First-principles data

Within r2SCAN, the (210) facet of LaLuSc<sub>2</sub>O<sub>6</sub> (Pmc2<sub>1</sub>) is found to have a surface energy of 1.47 J/m2.

The (10-11) facet of 15R-zinc monosulfide (R3m) was studied in r2SCAN, where its surface energy equals 0.62 J/m2.

Within r2SCAN, the (210) surface of Mg2SnGeN4 (Pmn21) is found to have a surface energy of 1.74 J/m2.

The (100) surface of Pd5Au2In2 (Cmcm) was studied in r2SCAN, where its surface energy equals 1.30 J/m2.